Crystal, Symmetry, Case, Method, Remark, Result, lab value
Ta2Nb3C5, No. 71, -, MS2, -, density of states within about 0.2 eV of the Fermi level 0.333 states/eV per atom, -
CoNi, No. 166, -, DFT (LDA), -, density of states within about 0.2 eV of the Fermi level 1.092 states/eV per atom; mean Fermi velocity 3.395 10⁵ m/s; spin polarisation near the Fermi level -69.45 %; largest spin moment on one atom 1.544 μB, "CoNi (Fm-3m): ordered moment = 1.8 μB (for Co, neutron diffraction)"
rutile-type WO2, -, -, DFT (r2SCAN), -, density of states within about 0.2 eV of the Fermi level 0.242 states/eV per atom, -
WRuAgAl, F-43m, on the lattice of TaRuAgAl, r2SCAN+rVV10, doubtful, density of states within about 0.2 eV of the Fermi level 0.277 states/eV per atom, -
AuCu3Sn4, No. 10, -, DFT (PBE), -, density of states within about 0.2 eV of the Fermi level 0.348 states/eV per atom, -
Li2AgTl, No. 225, on the lattice of Li2AgSn, DFT (PBE), -, density of states within about 0.2 eV of the Fermi level 0.309 states/eV per atom; mean Fermi velocity 10.81 10⁵ m/s; shear modulus (Hill average) 19.04 GPa; Young's modulus (Hill average) 49.46 GPa; elastic constant C11 51.99 GPa; elastic constant C12 35.48 GPa, -
HfZrTiN3, No. 44, "+1.6% uniaxial strain along [100], other dimensions held", DFT (PBEsol), -, "density of states within about 0.2 eV of the Fermi level 0.388 states/eV per atom; energy relative to the unstrained cell 4.148 meV/atom; uniaxial stress, positive in tension 7.480 GPa", -
TaWN2, No. 25, -, DFT (r2SCAN), -, density of states within about 0.2 eV of the Fermi level 0.386 states/eV per atom; mean Fermi velocity 5.177 10⁵ m/s, -
η-AuSn4, No. 68, +1% biaxial strain in the (001) plane, DFT (PBEsol), -, "density of states within about 0.2 eV of the Fermi level 0.448 states/eV per atom; energy relative to the unstrained cell 1.353 meV/atom; mean in-plane stress, positive in tension 0.918 GPa", -
TaCu, No. 221, -, DFT (LDA), doubtful, density of states within about 0.2 eV of the Fermi level 0.494 states/eV per atom, -
HfSi3C2Ge2, No. 156, -, PW91, -, density of states within about 0.2 eV of the Fermi level 0.274 states/eV per atom, -
VC, Fm-3m, on the lattice of TiC, DFT (LDA), -, density of states within about 0.2 eV of the Fermi level 0.637 states/eV per atom; mean Fermi velocity 4.240 10⁵ m/s, -